Computed values

Calculations on the (100) surface plane of rutile GeO2 with r²SCAN+rVV10 yield an ionization energy of 8.72 eV.
Calculations on the (001) surface plane of RhGeTe (#61) with r²SCAN+rVV10 yield an ionization energy of 5.32 eV.
Calculations on the (001) surface plane of PbTi2SnO6 (#2) with r²SCAN+rVV10 yield an ionization energy of 5.49 eV.
With DFT (r2SCAN), we obtain for the (001) surface plane of MgBeC (#129) an ionization energy of 2.23 eV.
With r²SCAN+rVV10, we obtain for the (100) surface plane of B1 CaTe an ionization energy of 4.87 eV.
With r²SCAN+rVV10, we obtain for the (0001) surface of Ca4O3(OH)2 (P-3m1) an ionization energy of 4.34 eV.
With DFT (r2SCAN), we obtain for the (211) surface plane of Sc2NF3 (#224) an ionization energy of 4.97 eV.
Calculations on the (100) surface plane of cubic ScN with DFT (r2SCAN) yield an ionization energy of 3.69 eV.
With r²SCAN+rVV10, we obtain for the (0001) surface plane of Cd5O2(OH)6 (#166) an ionization energy of 3.86 eV.
Calculations on the (0001) surface of BaBe2O3 (R-3m) with r²SCAN+rVV10 yield an ionization energy of 5.33 eV.
With DFT (r2SCAN), we obtain for the (101) surface of BaY2NiO5 (P4/mbm) (no spin) an ionization energy of 3.70 eV.
With DFT (r2SCAN), we obtain for the (011) surface plane of NdLuO2Se (#58) (remark: 4f levels left out) an ionization energy of 5.23 eV.